Crystal	Space group	Case	expt.	Functional	Remark	Surface energy [J/m2]
rock-salt LuSe(110) slab	-	8.0 Å thick	-	PBE+D3	-	1.09
tetragonal MgF2(001) slab	-	10.7 Å thick	-	r2SCAN meta-GGA	doubtful: it includes the strain energy of another functional's geometry	1.18
wurtzite InSb(10-10) slab	-	12.1 Å thick	-	WC	doubtful: it includes the strain energy of another functional's geometry	0.35
C40 VSi2(0001) slab	-	6.3 Å thick	-	BLYP	doubtful: it includes the strain energy of another functional's geometry	1.45
ordered Ge0.5Si0.5O2(110) slab	I41md, no. 109	8.6 Å thick	-	DFT (PBEsol)	-	1.13
Fe2P-type Pt2Ge(10-10) slab	-	11.7 Å thick	-	SCAN	doubtful: it includes the strain energy of another functional's geometry	1.53
BaAg2SnSe4	I222	(001) surface, 12.9 Å film	-	DFT (PBEsol)	doubtful: it includes the strain energy of another functional's geometry	0.31
CrTaO4(010) slab	Cmmm, no. 65	6.6 Å thick	-	DFT (PBEsol)	-	0.60
rock-salt CaO	Fm-3m	(001) surface, 14.5 Å film	CaO (Fm-3m): mean surface energy 1.37 J/m² (296 K, surface enthalpy from heat of dissolution of powder, heat of solution calorimetry)	rigid-ion Morse (force field)	-	0.81
CrPd3Co2O6(010) slab	C2/m, no. 12	12.8 Å thick	-	SevenNet-0 (machine-learned potential)	-	0.66
half-Heusler ScNiSb(110) slab	-	10.7 Å thick	-	SevenNet-0+D3(BJ) (machine-learned potential)	-	1.54
FeNiB2	Amm2	(010) surface, 5.7 Å film	-	DFT (PBEsol)	-	3.29